We ran rev-vdW-DF2 on CCHCHC(O)CHC(ads) on Mo(110) and found that its shortest bond from adsorbate C to surface Mo is 2.07 Å, its shortest bond from adsorbate O to surface Mo is 2.09 Å, its longest C-C bond length within the adsorbate is 1.47 Å and its C-O bond length within the adsorbate is 1.38 Å.
When the Mo2N(001) slab (β phase, Mo/N termination) with CH3NCH2 adsorbed is calculated with rev-vdW-DF2, the shortest bond from adsorbate C to surface Mo is 2.25 Å, the shortest bond from adsorbate H to surface Mo is 2.11 Å, the shortest bond from adsorbate N to surface Mo is 2.20 Å, the longest C-H bond length within the adsorbate is 1.16 Å and the longest C-N bond length within the adsorbate is 1.47 Å.